Calculations on HCN* dissociation into CH* and N* on the Si-terminated C49-TiSi₂(021) surface (a < c < b) with r²SCAN+rVV10//rev-vdW-DF2 (remark: not checked against measurements) yield a reaction energy for separately adsorbed reactants and products of -1.34 eV.

With r²SCAN+rVV10, we obtain for one adsorbed tantalum atom at a step with a triangular microfacet (B type) on the (111) surface of copper (remark: this method missed its lab check on metal adatoms; functionals disagree on its spin; one such structure, met by chance) an E_ads (free-atom reference) after it has entered or rearranged the surface of -6.169 eV.

With PBE0-D3(BJ) on r²SCAN+rVV10 geometries, we obtain for one He atom in HfAl₂O₅ (amorphous) (most stable location in one simulation box, center-to-nearest-atom distance in undisturbed glass: 2.44 Å, shortest contact: He···O 2.51 Å) (remark: not checked against measurements; a learned potential made the glass) an E(host + dissolved gas) − E(host) − E(free gas) of 0.14 eV.

Calculations on an O atom (bonded to 1 In, 1 Ga and 2 Zn at 1.93 to 2.15 Å) in low-density amorphous structure of InGaZnO₄ at 4.75 grams per cubic centimetre (sample 4, generated by quenching, no defect introduced) with HSE06 on r²SCAN geometries (remark: such values missed their lab check; a learned potential made the glass) yield a ¹⁷O quadrupolar coupling constant C_Q of 2.06 MHz.

With B3LYP-D4/C-PCM, we obtain for the first transition state in the aqueous cleavage of the Si-N bond of Si(NHSiH3)2(NH2)-NHSiH3 (a cluster model of silicon nitride) by HF2⁻ (3 further explicit waters, etchant at 1 mol/L, associative path; at this point: Si-F forms) a length of the Si–N bond to the leaving group of 1.707 Å, an absolute value of the imaginary frequency of 92 cm-1, a Si···F distance for the bond being formed of 2.389 Å and a forming bond–leaving group bond angle of 77 degrees.

With ωB97M-V/SMD//B3LYP-D4 with 12 explicit outer waters, we obtain for the loss of H⁺ from [Ru(C₆H₄O₂)(H₂O)₄]⁺ to give [Ru(C₆H₄O₂)(OH)(H₂O)₃] in water (ligand, in any protonation state: catecholate) (remark: this method missed its lab check; the method's mean absolute error on like measurements is 1.6 log units) an acid ionization constant (pK_a) at 25 °C of 3.5 and a standard reaction free energy ΔG° at 25 °C of 20.1 kJ/mol.

With r²SCAN on r²SCAN+rVV10 geometries, we obtain for a surface N atom (bonded to 2 H and Al, and to Hf of the adsorbate; donating 2 H bonds to N; 0.1 Å below the adsorbate-free surface's top heavy atom; one of 3 alike) beside intact adsorbed HfCl4 on NH₂/NH₃-terminated AlN(0001) (3:1, one adsorbate on each top Al atom) (1.00 nm⁻² coverage) (remark: the slab has an unscreened polarization field) a Bader charge on N in the ground state of -1.58 e, a net Bader charge of the core-ionized nitrogen atom, core-hole charge included of -1.41 e and a peak-to-peak variation of the initial-state nitrogen 1s shift among like atoms of 0.20 eV.

With r2SCAN, we obtain for S substituting for Si at the (112)[1-10] symmetric tilt grain boundary in C11b WSi2 (one solute atom per 0.82 nm²) (remark: not checked against measurements; the solute relaxes over 1 Å off that site) a solute segregation energy to the energetically preferred site from a substitutional site in bulk WSi₂ (negative if bound) of -2.20 eV.

With rev-vdW-DF2, we obtain for the surface reaction CH₂CO_ads → CHCO_ads + H_ads on single-crystal Ir(111) a stretched C-H bond length in the TS geometry (bond breaking) of 1.43 Å, an absolute value of the transition-state imaginary frequency, frozen slab of 637 cm-1, a Q_ads^TS (Bader, net) of -0.26 e and a ΔZPE‡ (forward) of -0.15 eV.

Calculations on gaseous AsEt2 (name: diethylarsenic) with B2GP-PLYP-D3(BJ)//ωB97X-D3(BJ) yield an adiabatic ionization energy (AIE) of 7.42 eV.

Calculations on atomic Cl on the GaN(0001) surface with its top Ga atoms 75% OH-capped and 25% H₂O-capped (adsorbate density 0.95 nm^-2) with rev-vdW-DF2//r²SCAN+rVV10 (remark: not checked against measurements; the slab has an unscreened polarization field; the surface is metastable, as it has a lower form) yield a ΔE_ads (negative means binding) of -0.95 eV and an E_ads (vs. ½ Cl₂) of 0.46 eV.

Calculations on Cr_Al in corundum (aluminum oxide) with HSE06 (remark: this method missed its lab check) yield a lowest stable defect charge state of -2 e.